LDA run on M'-YTaO4 (space group P2/c, monoclinic), -2.25% (001) biaxial strain finished: total energy per atom referenced to zero strain = 12.27 meV/atom, average in-plane normal stress (+ tensile, − compressive) = -7.705 GPa